B2PSb (R3m) was studied in LDA, where its conduction-band effective mass equals 0.31 m0.
Within optB88-vdW, BaAuBi (P63/mmc) is found to have an E_f of -0.86 eV per atom.
Within SCAN, Hf2PbBaO6 (P4/mmm) is found to have a conduction-band effective mass of 0.84 m0.
Within MACE-MPA-0 (machine-learned potential), La2AlGaO6 (P4/mmm) (2 + 2 superlattice) is found to have an atomic volume of 11.5 A^3/atom.
Within PBE, BiPd4As2PBr4 (P1) ((1+1) SL) is found to have an average bond length from Bi to its 4 closest atoms of 2.781 Å.
Within PBEsol, Sn4TeSSe2 (P4/mmm) ((1+1) SL) is found to have an E_f of -0.42 eV per atom.
Within LDA, a two-dimensional (2D) nanosheet of SnSe2 (parallel-stacked bilayer, Se on top of Se) is found to have a calculated band gap of 0.59 eV.
Within MACE-MPA-0 (machine-learned potential), PdNi (P4/nmm) ((2+2) SL) is found to have an atomic volume of 13.3 A^3/atom.
Within MACE-MPA-0 (machine-learned potential), HgAlGaS4 (I-4) (1 + 1 superlattice) is found to have a Hill-averaged shear modulus GH of 21.76 GPa, a Young's modulus (Voigt–Reuss–Hill average) of 55.23 GPa, an elastic stiffness constant C11 of 59.20 GPa, an elastic stiffness constant C12 of 26.56 GPa, an elastic stiffness constant C13 of 33.41 GPa and an elastic stiffness constant C33 of 53.85 GPa.
A two-dimensional (2D) nanosheet of ScSbSeTe2 was studied in LDA (remark: doubtful: it includes the strain energy of another functional's geometry), where its E_f equals -0.64 eV per atom.
Within PBE, Al2CuCo (P4/mmm) is found to have a density of states within about 0.4 eV of the Fermi energy of 0.388 states/eV per atom, a spin polarization P close to the Fermi level of 0.23 % and a maximum local spin moment of 0.506 Bohr magnetons.
ScNbO4 (Cmmm) was studied in r2SCAN (remark: doubtful: it includes the strain energy of another functional's geometry), where its E_f equals -3.35 eV per atom.
Within LDA, a two-dimensional (2D) nanosheet of Bi2MnTe4 (parallel-stacked bilayer, Te on top of Te) is found to have an electron affinity (EA) of 4.49 eV.
Within GLLB-SC, ZnMgCd2SeTe3 (Pmm2) ((2+2) SL) is found to have a harmonic mean of the directional hole effective masses of 0.318 m0.
TaHfN2 (P-6m2) was studied in PBEsol (remark: doubtful: it includes the strain energy of another functional's geometry), where its E_f equals -1.54 eV per atom.
Within optB88-vdW, Sn2S2SeTe (P3m1) (remark: doubtful: it includes the strain energy of another functional's geometry) is found to have an E_f of -0.26 eV per atom.